ordered AlSb$_{0.5}$As$_{0.5}$ in P$\bar{4}$m2, tetragonal, interstitial Mo atom, an ordered alloy
functional: r²SCAN+rVV10
distance between Mo and its nearest neighbor Al in the +2 charge state: 2.71 angstrom
distance between Mo and its nearest neighbor Al in the +1 charge state: 2.66 angstrom
distance between Mo and its nearest neighbor Al in the 0 charge state: 2.64 angstrom